amorphous SiO₂ with 4.1×10¹⁴ OH/cm², reaction O-[C6H15Si]* + MoO2Cl2 → O-MoOCl2(O[C6H15Si])* at a full inhibitor layer of butyl(dimethylamino)dimethylsilane (bound by SiMe2(nBu)(NMe2) + H* → SiC6H15* + C2H7N; 2.1 per nm²), 1.45 nm² supercell by rev-vdW-DF2//r2SCAN+rVV10 (remark: not checked against measurements; one patch of a glass that a learned potential made; the slab has a lower form) → TS energy relative to separated reactants 1.49 eV, barrier height measured from the adsorbed state 1.95 eV, ΔE_rxn (separated reactants → adsorbed products) -0.36 eV
bare (100) surface of MgO, etch step F2(g) → F (on 1 Mg and 1 O) + F (on 1 Mg) (F2 breaking its F-F bond), 1.41 nm² surface cell by r2SCAN+rVV10 (remark: charges from the smooth valence density) → total Bader charge of the gas-derived atoms in the adsorbed product state -1.10 e
dissociative electron ionisation of an isolated VOBr₃ molecule into VBr₃⁺, atomic oxygen and 2 outgoing electrons by CCSD(T)//ωB97X-D3(BJ) (remark: not checked against measurements; some of this molecule's thresholds have a large triples correction) → 0 K thermochemical limit for the reaction 14.75 eV
otherwise clean Si(001)-2×1 with one P atom at the nearest like top-layer site not bonded to the site, reaction SiH2Cl* → SiH2* + Cl* (decomposition of an adsorbed fragment; the group's Cl moves to a surface Si atom that is three or more bonds from its site, and its Si atom bonds to a surface Si atom that is two bonds from its site) at the two atoms of one dimer (Si-SiH2Cl and Si-Cl), 2.36 nm² surface cell by rev-vdW-DF2//r2SCAN+rVV10 (remark: not checked against measurements; a state with two lone dangling bonds may have a lower, spin-polarized form; its electronic state is in doubt) → reaction energy (negative = exothermic) -0.41 eV
Al/Ni-terminated NiAl(110) with adsorbed Al(CH₂CHCH₂)(C₂H₅)₂ by detailed balance with unit sticking on r2SCAN+rVV10//rev-vdW-DF2 (remark: the same calculation in rev-vdW-DF2 missed its lab check on binding energies) → log10(kd/s⁻¹) for desorption at 200 °C 0.5, log10(kd/s⁻¹) for desorption at 300 °C 3.7, log10(kd/s⁻¹) for desorption at 400 °C 5.8
monoclinic HfO2 (P21/c), Rh on Hf's site, net spin 3 μB at charge +2 and 2 μB at charge +1 by r2SCAN meta-GGA (remark: the same atoms are lower as another defect; the spin is unsure; one charge would lose its carrier to a band; the host also self-traps holes; such barriers missed their lab check, and real ones can be far lower) → classical hole trapping barrier from configuration-coordinate potential energy curves, defect charge +1 before capture 0.19 eV
Si(100)-(2×1) with one Cl on each dimer atom and adsorbed CF, molecular adsorbate, areal density 0.85 nm⁻² by r2SCAN+rVV10 (remark: the gap nearly closes, so it's sensitive to the cell and method; at best metastable, as a reacted form is lower in r2SCAN+rVV10) → min. d(C–Si), adsorbate C to surface Si 2.00 angstrom, maximum adsorption-induced C–F bond length change 0.038 angstrom
metal-ferroelectric-metal stack of (001)-oriented Pca2_1 HfO₂ and Si-terminated NiSi₂(001) at zero bias, 8 cation planes in the film, lattice mismatch taken up by straining the CaF2-type NiSi₂, sharp-interface monodomain model, polarization relative to the cubic fluorite parent by self-consistent HSE06 on r2SCAN+rVV10 geometries (remark: not checked against measurements; the electrode is strained by up to 6.7%; an electrode reconstructed; a hybrid is unreliable in the metal) → out-of-plane internal field E_int in the film (positive if parallel to the polarization) -2.3 MV/cm
the reaction CH3CHCHN(CH3)CH3* → N(CH3)2* + CH3CHCH* on Ni/Si-terminated NiSi(111) by rev-vdW-DF2 (remark: not checked against measurements) → reaction energy with each species adsorbed separately -0.89 eV
alpha-Al₂O₃, gadolinium atom occupying an aluminum lattice site by DD-RSH-CAM (remark: the host's gap may be too wide; the carriers may be the host's own; 4f levels left out) → (0/−2) thermodynamic transition level above the valence band edge 9.56 eV, (0/−2) thermodynamic transition level below the conduction band edge 0.42 eV
clean Pt(111), one impact of a neutral 14.3 eV Xe atom, impact at 45° to the surface normal on a slab at 0 K, incoming line at perpendicular distances of 1.61 and 1.20 Å from two uppermost Pt atoms, depth positive below the highest host atom and negative above by r2SCAN molecular dynamics (remark: one trajectory, not a mean) → slab kinetic energy at 1.3 fs 0.00 eV, slab kinetic energy at 16.5 fs 0.00 eV, slab kinetic energy at 30.6 fs 0.00 eV, slab kinetic energy at 44.7 fs 0.00 eV, slab kinetic energy at 59 fs 0.01 eV, slab kinetic energy at 73.9 fs 0.19 eV
low-k organosilicate glass (SiCOH) with a 1:3 CH3:Si ratio (Si₃₀C₁₀O₅₅H₃₀ supercell), one NO molecule, at the bottleneck of one simulation cell, centered 1.8 Å from the nearest atom of the unperturbed glass, shortest guest–host contact O···H 2.44 Å by r2SCAN+rVV10 (remark: not checked against measurements; the glass is a bond-switching model; the search can miss sites where the gas takes an electron or reacts; the top is approximate, as no saddle converged) → activation energy of permeability (peak of the lowest-barrier path across the glass, gas-phase reference) -0.04 eV, migration barrier from the lowest-energy site to the highest saddle point on the most favorable path through the glass 0.25 eV, ZPVE contribution to the permeation energy barrier 0.02 eV
abstraction YCl₃(g) + H(g) → YCl₂(g) + HCl(g) by transition-state theory with Eckart tunneling on PBE0-D3(BJ)//ωB97X-D3(BJ) (remark: not checked against measurements) → log₁₀[k∞(100 °C)/(cm³ molec⁻¹ s⁻¹)] -18.8, log₁₀[k∞(200 °C)/(cm³ molec⁻¹ s⁻¹)] -16.4, log₁₀[k∞(300 °C)/(cm³ molec⁻¹ s⁻¹)] -14.9, log₁₀[k∞(400 °C)/(cm³ molec⁻¹ s⁻¹)] -14.0
one molybdenum adatom on free-standing graphene bearing a Stone-Wales defect by HSE06+rVV10 on r2SCAN+rVV10 geometries (remark: not checked against measurements; assumes that the spin changes freely) → energy barrier for passing through the monolayer from the landing site 3.18 eV
polar orthorhombic (Pca21) Hf₀.₅Zr₀.₅O₂ with Sn on 18.8% of the cation sites, σ = 0, Hf₁₃Zr₁₃Sn₆O₆₄ SQS (one configuration), homogeneous P reversal through P4_2/nmc by r2SCAN meta-GGA (remark: not checked against measurements) → ferroelectric switching barrier 50.8 meV per formula unit, energy offset of the reversed-polarization state from the starting state, without dopant migration 2.3 meV per formula unit, half the switched polarization along c 40.4 μC/cm²
Al (Fm-3m, #225), Si substituting for Al at the (111) coherent twin boundary by r2SCAN (VASP) → relaxation volume at a bulk-like site far from the fault plane -2.5 Å^3
hydroxylated β-Ga₂O₃(010) surface (5.8 terminal OH nm⁻², 5.8 bridging OH nm⁻²), reaction O-H* + ZnMe2 → O-ZnMe* + CH4 (first ligand exchange), 1.37 nm² surface cell by r2SCAN+rVV10 → qB(reacting H, TS) 0.48 e, qB(reacting Zn, TS) 1.05 e, qB(reacting C, TS) -0.42 e
gaseous BMeCl, name: chloro(methyl)boron by binary-encounter-Bethe (BEB) theory on Hartree-Fock orbitals with an ωB97M-V threshold (remark: not checked against measurements) → total electron ionization (EI) cross-section maximum 8.02 Å², peak position of the electron-impact ionization cross section 70 eV
α-As2Te3 (C2/m), Ge on As's site, on the 4i site with 6 Te neighbours at a mean 2.87 Å by HSE06 hybrid DFT → r_min(Ge–Te), charge state q = +1 2.56 angstrom, distance of the Ge atom from the lattice site, charge +1 0.93 angstrom, r_min(Ge–Te), charge state q = 0 2.75 angstrom, distance of the Ge atom from the lattice site, charge 0 0.02 angstrom, r_min(Ge–Te), charge state q = -1 2.81 angstrom, distance of the Ge atom from the lattice site, charge -1 0.08 angstrom
MoOBr₄/Mo(321) by optB88-vdW//rev-vdW-DF2 (remark: the same calculation in rev-vdW-DF2 missed its lab check on binding energies; some starts fell apart, so it may be short-lived) → ΔG_ads (harmonic approximation, 200 °C, 10 Pa) -5.13 eV, ΔG_ads (harmonic approximation, 300 °C, 10 Pa) -4.86 eV, ΔG_ads (harmonic approximation, 400 °C, 10 Pa) -4.59 eV
H_i in a-Ga-Zn-O (Ga:Zn = 1:1), q = -1, H–Zn = 1.58 and 1.80 Å, nearest O at 2.59 Å from H by r2SCAN meta-GGA (remark: a learned potential made the glass; this method's wavenumbers just missed their lab check) → harmonic ν_max of H 1742 cm⁻¹, net charge on H by Bader partitioning -0.42 e
LiAg₂Al (Fm-3m, #225), single-crystalline, specularity parameter p = 0, average over crystal orientations by PBEsol + a Boltzmann size-effect model (remark: not checked against measurements; its bulk resistivity comes from a calculation that missed its lab check) → ρ(295 K) of a square wire, w = h = 5 nm 21.3 μΩ·cm, ρ(295 K) of a square wire, w = h = 10 nm 13.0 μΩ·cm, ρ(295 K) of a square wire, w = h = 20 nm 8.70 μΩ·cm, ρ(295 K) of a square wire, w = h = 50 nm 6.14 μΩ·cm
polar orthorhombic (Pca21) Hf₀.₅Zr₀.₅O₂ with Ce on 25% of the cation sites, σ = 0, Hf₁₂Zr₁₂Ce₈O₆₄ SQS (one configuration), homogeneous P reversal through P4_2/nmc by DFT (PBEsol) (remark: not checked against measurements) → ferroelectric switching barrier 10.6 meV per formula unit, energy offset of the reversed-polarization state from the starting state, without dopant migration -2.2 meV per formula unit, half the switched polarization along c 38.9 μC/cm²
gaseous SiH3Cl, name: chlorosilane by binary-encounter-Bethe (BEB) theory on Hartree-Fock orbitals with an ωB97M-V threshold → total electron ionization (EI) cross-section maximum 7.47 Å²